Calculated properties

formula  case  functional  remark  result  lab value
P-31m BaSb2O6(10-12) on Fm-3m BaO(100)  -  r²SCAN+rVV10  -  work of separation 1.10 J/m²; shortest distance across 1.98 Å; interface dipole 2.36 eV  -
V3Ir on GaN(000-1)  -  r2SCAN  -  interface energy 1.25 J/m²  -
Ti (0001)/MgB-terminated MgB2 (10−14)  -  r²SCAN+rVV10  this method failed its lab check  work of separation 3.77 J/m²; work of adhesion (at most twice the metal's surface energy) 3.77 J/m²; contact angle 55 degrees  -
ScS (100) on top of MgGeAs2 (001)  -  r²SCAN+rVV10  -  shortest distance across 2.63 Å; interface dipole -2.30 eV  -
V3Pt on Si(111)  -  r2SCAN  -  interface energy 0.36 J/m²  -
crystalline Nb3Au on amorphous Al2O3 with 4.5 O/nm² between them  -  r2SCAN  a learned potential made the glass  work function of the parted electrode 4.675 eV; unrelaxed work of separation 2.373 J/m²  -
ZrRu on β-Ga2O3(001)  -  r²SCAN with HSE06 band edges  this method failed its lab check  electron barrier -0.08 eV; hole barrier 4.26 eV  -
YPd3/O-terminated diamond (111) interface  -  r2SCAN  -  interface energy -3.35 J/m²  -
Fe(110) on ZrO2(111) (baddeleyite structure)  -  r²SCAN+rVV10  -  spacing 1.34 Å  -
crystalline ReW deposited on amorphous ZrO2, with 4.5 O/nm² at the interface  -  r2SCAN  a learned potential made the glass; this method failed its lab check  effective work function 4.351 eV  -
In(101) on Li-ended LiAlO2(101) (γ-LiAlO2 structure)  -  r²SCAN+rVV10 with HSE06 band edges  -  electron barrier 2.26 eV  -
Sr (001)/B-terminated ScB2 (0001)  -  r²SCAN+rVV10  -  work of separation 2.91 J/m²; work of adhesion (at most twice the metal's surface energy) 0.84 J/m²; contact angle 0 degrees; spacing 2.14 Å  -
VIr3 (100)/Zn2SnO4 (001) [spinel (100)]  -  r²SCAN+rVV10 with HSE06 band edges  this method failed a lab check: a barrier's change between two metals on one substrate  electron barrier 0.05 eV; hole barrier 2.77 eV  -
InP (110)/Ge (110) junction, lattice match 3  -  r²SCAN+rVV10 with HSE06 band edges  this method missed its lab check  valence offset (film less substrate) -0.96 eV; conduction offset (film less substrate) -0.25 eV  the interface of Ge with InP: valence band offset 0.64 eV (Ge's edge is the higher, (110) face, amorphous Ge on InP(110), photoemission), conduction band offset 0.04 eV (Ge's edge is the higher, (110) face, amorphous Ge on InP(110), photoemission)
LaH2 (110) on top of BaSrTi2O6 (100) [perovskite (110)]  -  r²SCAN+rVV10  -  shortest distance across 2.38 Å; interface dipole -2.06 eV  -
OsO2/ZnO (10-10) interface  -  r2SCAN  -  interface energy 0.66 J/m²  -
NdTe (100) on top of LaBO3 (101)  -  r²SCAN+rVV10  this method failed a lab check: work of separation  work of separation 0.63 J/m²  -
Sm2O2Te (103) on top of cubic C (100)  -  r²SCAN+rVV10  -  shortest distance across 1.40 Å  -
Cu3Au (111)/Sr-terminated SrZrO3 (101)  -  r²SCAN+rVV10  this method failed a lab check: a work of adhesion's change between two substrates  work of separation 1.38 J/m²; work of adhesion (at most twice the metal's surface energy) 1.38 J/m²; contact angle 99 degrees  -
Al in place of Ge or Si at the interface of Si on Si0.75Ge0.25(001)  1.66×10¹⁴ per cm²  HSE06  the alloy is an ordered stand-in  energy relative to the main interface site (in place of Si, in the interior of Si0.75Ge0.25) 0.00 eV; energy relative to the main interface site (in place of Si, in the third atomic layer of Si0.75Ge0.25) 0.00 eV; energy relative to the main interface site (in place of Si, in the second atomic layer of Si0.75Ge0.25) 0.01 eV; energy relative to the main interface site (in place of Si, in the interior of Si) 0.18 eV  -
Rh/β-Ga2O3 (100) interface  -  r²SCAN with HSE06 band edges  this method failed its lab check  electron barrier 0.66 eV; hole barrier 3.52 eV  -
CoSi2/AlP (110) interface  -  r2SCAN  -  interface energy 1.51 J/m²  -
In (101)/Ta-terminated Ta2N (0001)  -  r²SCAN+rVV10  -  work of separation 3.04 J/m²; work of adhesion (at most twice the metal's surface energy) 1.03 J/m²; contact angle 0 degrees; spacing 2.39 Å  -
Pm (0001) on top of trigonal Si3N4 (10-10)  -  r²SCAN+rVV10  this method failed a lab check: work of separation  work of separation 3.51 J/m²  -
K2S (111) on top of PbCl2 (001)  -  r²SCAN+rVV10  -  work of separation 0.42 J/m²; shortest distance across 2.63 Å; interface dipole -1.76 eV  -
P63mc CdS(11-20) on P-3m1 SrMg2N2(10-11)  -  r²SCAN+rVV10 with HSE06 band edges  -  valence offset (film less substrate) -1.54 eV; conduction offset (film less substrate) -2.29 eV  -
GeSb2Te4 (0001) on top of Bi2O2Se (103)  -  r²SCAN+rVV10  -  work of separation 0.38 J/m²; shortest distance across 3.19 Å; interface dipole -0.01 eV  -
Cu2ZnSnS4 (100) on top of NaMgF3 (010)  -  r²SCAN+rVV10  -  work of separation 0.30 J/m²; shortest distance across 2.70 Å; interface dipole -0.08 eV  -
NiGe on 6H-SiC(000-1)  -  r²SCAN with HSE06 band edges  this method failed its lab check  electron barrier 1.66 eV; hole barrier 1.25 eV  -
CaAg (010) on top of La2O2S (0001)  -  r²SCAN+rVV10  this method failed a lab check: work of separation  work of separation 0.73 J/m²  -
VRh/ZnS (110) interface  -  r²SCAN with HSE06 band edges  this method failed its lab check  electron barrier 1.29 eV; hole barrier 2.07 eV  -
YPt3 (100) on top of CaO2 (001)  -  r²SCAN+rVV10  -  shortest distance across 2.00 Å; interface dipole 0.16 eV  -